Simulation summary

Within a mean-field microkinetic model on RPBE//rev-vdW-DF2 (worse than guessing on published processes), Ti(C6H6)2/SiH3Cl thermal ALD of TiSi2 on Si/Ti-terminated C54-TiSi2(131) (a < b < c axes) (doses: 10 Pa for 2 s then 100 Pa for 10 s, with 5 s purges) (remark: this model missed its lab check; the model has no sink for the precursor's carbon, so any that stays limits growth; saturation is unsure, as dense layers rebuild the surface; no growth of TiSi2; that may be false, as this functional puts deposition too far uphill) is found to have a net Si growth per cycle (400 °C) of 0.00 atoms/nm² and a net Ti growth per cycle (400 °C) of 0.00 atoms/nm².